DFT results

- Ni2CrCa5O8 in P4/mmm, #123: HSEsol net magnetic moment 0.4 μB per atom
- BiBaSeS in R3m, #160: WC calculated band gap 0.0 eV
- SiTe2 in Pa-3, #205, uniaxial strain ε = +1.6% along [111]: optB86b-vdW density of states within about 0.4 eV of the Fermi level 0.602 states/eV per atom
- Cu2AuBa in R-3m, #166: DFT-PBEsol elastic Debye temperature 168.8 K
- Rh2FeHf3 in P4/mmm, #123, +1.2% (001) biaxial strain: MS-B86bl (remark: doubtful) net magnetic moment 0.2 μB per atom
- AlIn2P3 in Cmcm, #63: DFT-HSE06 calculated band gap 0.0 eV
- ZnHg3S3Te in Pm, #6: DFT-r2SCAN onset of strong absorption (10 per μm) 2.101 eV, reflectance at 589 nm 26.02 %, refractive index at 589 nm 2.999, extinction coefficient at 589 nm 0.470, refractive index at 193 nm 2.279, extinction coefficient at 193 nm 1.730
- Ga2Co2ZrHfMg2 in P-4m2, #115, constrained to the Mg2HfZrRh2Ga2 lattice: GAM density of states within about 0.2 eV of the Fermi level 0.744 states/eV per atom, spin polarisation near the Fermi level -43.51 %, largest spin moment on one atom 1.497 μB